{"formula": "Pd2OCl2", "sg": "I4_1/amd", "xc": "DFT-PBEsol", "formation energy [eV per atom]": -0.49}